## amorphous InGaZnO_x (In/Ga/Zn molar ratio 2/1/1), O atom (bonded to 2 In, 1 Ga and 1 Zn; 2.47 Å from the defect) at interstitial H (charge -1; as a hydroxyl; nearest metals Ga at 2.4 Å, In at 2.5 Å, In at 2.6 Å, Zn at 2.7 Å and In at 3.0 Å)
r²SCAN results
remark: such values missed their lab check; a learned potential made the glass; it may ionize in a larger cell; metals trap two of the electrons, and in HSE06 such forms are almost never as stable as charge +1
quadrupole coupling C_Q of ¹⁷O: 2.06 MHz
field-gradient asymmetry η: 0.78

## reduced-density amorphous InGaZnO₄ (ρ = 5.53 g cm⁻³), O atom (neighbours In at 2.06 Å (which has 6 O), In at 2.14 Å (5 O), In at 2.16 Å (6 O), In at 2.42 Å (6 O)), defect-free quenched configuration #4, spectral broadening 1 eV, measured ZnO peak used as the energy calibration standard
r2SCAN with a full core hole results
remark: such values missed their lab check; a learned potential made the glass
onset of the O K-edge absorption (where the cross-section reaches 0.25 Mb): 531.47 eV
centroid of the O K-edge absorption (over 528 to 548 eV): 538.49 eV
peak energy of the O K-edge absorption (1st of 4 peaks): 533.0 eV
peak energy of the O K-edge absorption (2nd of 4 peaks): 537.2 eV
peak energy of the O K-edge absorption (3rd of 4 peaks): 539.8 eV
peak energy of the O K-edge absorption (4th of 4 peaks): 542.1 eV

## 180-degree domain wall lying in (100) in ferroelectric Pca21 HfO₂, with the tetragonal pattern kept and the polar layers shifted by half a cell
HSE06 on r2SCAN+rVV10 geometries results
remark: not checked against measurements; the top may be too high, as the path runs back on itself; no true barrier, as the top lies below an end in this method
barrier for the whole wall to move one step (with oxygen staying in its cation tetrahedron): -4.0 mJ/m²

## Mo in Im-3m, interstitial S, most stable site, S next to 6 Mo
r²SCAN results
vibrational energy ħω of S in the fixed host (lowest of three modes): 46 meV
vibrational energy ħω of S in the fixed host (middle of three modes): 46 meV
vibrational energy ħω of S in the fixed host (highest of three modes): 73 meV

## P adatom on Si-terminated Mo₃Si(110)
rev-vdW-DF2 results
remark: this method missed its lab check
formation energy (against PH3(g) and H2(g)): -1.32 eV

## amorphous SiO₂ (low density), reaction Si-O + H2O → Si-OH + H-O of one molecule with one Si-O bond, representative scissile bond of 1.61 Å, attacked Si center 4-fold coordinated by O, departing O 2-fold by Si with a bond angle of 146°
r2SCAN+rVV10 results
remark: this method missed its lab check on reaction energies; the glass is a bond-switching model
free energy of reaction (each gas at 1 bar, 25 °C): 0.85 eV
free energy of reaction (each gas at 1 bar, 400 °C): 1.42 eV
free energy of reaction (each gas at 1 bar, 900 °C): 2.13 eV

## Al(C₂H₅)I₂ on Al-terminated Al₃Ta(110)
rev-vdW-DF2 results
remark: this method missed its lab check
adsorption energy (negative if bound): -2.26 eV
formation energy (against Al(s), CH4(g), HI(g) and H2(g)): -2.79 eV

## gas-phase reaction Sn(iPr)(NMe2)3 + H2O → Sn(iPr)(NMe2)2(OH) + HNMe2
transition-state theory on r2SCAN-D4//PBE0-D3(BJ) results
remark: not checked against measurements; the reactants first form a complex; the barrier from the reactants' complex may be much higher
log10 of the rate per molecule in s⁻¹ under 100 Pa of the co-reactant (200 °C): 3.5
log10 of the rate per molecule in s⁻¹ under 100 Pa of the co-reactant (300 °C): 3.3
log10 of the rate per molecule in s⁻¹ under 100 Pa of the co-reactant (400 °C): 3.2

## HBr-adsorbed anatase TiO₂(101) (3.4 HBr/nm², initially bare), surface unit cell of 1.16 nm²
r2SCAN+rVV10 results
mean Bader charge (added H bonded to 1 O): 0.63 e
mean H-O bond length (added H bonded to 1 O): 0.968 Å

## RuSi in Pm3̄m, no. 221, unsupported 1.09-nm-thick nanosheet with (111) faces, made, 13-atomic-layer slab, Si termination on both surfaces, 300 K, current ∥ [101̄], atomic-sphere projection
r²SCAN results
share of the ballistic conductance (layer 1 from the top, Si): 3.1 %
share of the ballistic conductance (layer 2 from the top, Ru): 17.1 %
share of the ballistic conductance (layer 3 from the top, Si): 2.8 %
share of the ballistic conductance (layer 4 from the top, Ru): 12.3 %
share of the ballistic conductance (layer 5 from the top, Si): 2.4 %
share of the ballistic conductance (layer 6 from the top, Ru): 10.6 %

## Ti(0001) with 3.4 Cl/nm² on the terrace, etch step *TiCl + *Cl → TiCl2(g) (the Ti is an adatom, and takes Cl from the terrace), surface unit cell of 1.19 nm²
transition-state theory on RPBE//r2SCAN+rVV10 results
remark: not checked against measurements; its electronic state is in doubt; r2SCAN+rVV10's magnetism here may be an artefact; the products lie above the transition state
log10 of the rate constant of crossing the barrier in s⁻¹ (25 °C): 10.2
log10 of the rate constant of crossing the barrier in s⁻¹ (250 °C): 11.2
log10 of the rate constant of crossing the barrier in s⁻¹ (600 °C): 11.7

## polar Pca2₁ ZrO₂ containing Mg on 3.12% of cation sites together with compensating O-site vacancies on 1.56% of O sites, unstressed, one Zr₃₁MgO₆₃ SQS, uniform polarization inversion, polar → tetragonal → reversed polar
r²SCAN results
remark: not checked against measurements
switching barrier: 30.9 meV per formula unit
energy of the reversed state relative to the start, with the dopants left in place: 8.0 meV per formula unit
spontaneous polarization (half the charge switched along c): 47.4 μC/cm²

## gas-phase dissociative ionization e⁻ + AlMe2(NMe2) → AlMe(NMe2)⁺ + CH3 + 2 e⁻
B2GP-PLYP-D3(BJ)//ωB97X-D3(BJ) results
remark: not checked against measurements
thermochemical threshold energy at 0 K: 9.69 eV

## gas-phase reaction Hf(OMe)3(OEt) → Hf(OMe)3 + OEt
ωB97M-V//PBE0-D3(BJ) results
remark: not checked against measurements
bond dissociation enthalpy at 298 K: 483.4 kJ/mol
Gibbs energy of reaction at 298 K and 1 bar: 421 kJ/mol
Gibbs energy of reaction at 500 K and 1 bar: 375 kJ/mol
Gibbs energy of reaction at 700 K and 1 bar: 329 kJ/mol

## the gas-phase dissociative electron attachment e⁻ + SeHCl → SeH + Cl⁻
CCSD(T)//ωB97X-D3(BJ) results
remark: not checked against measurements
thermochemical threshold energy at 0 K: -1.07 eV

## gaseous CrO2Cl, name: chlorodioxochromium
ωB97M-V//ωB97X-D3(BJ) results
Cr 3d share of the orbital emptied by vertical ionization: 66 %
O 2p share of the orbital emptied by vertical ionization: 20 %
Cr 4s share of the orbital emptied by vertical ionization: 7 %
share of the orbital emptied by vertical ionization that lies outside the free atoms' occupied shells: 4 %
root-mean-square radius of the orbital emptied by vertical ionization: 1.2 Å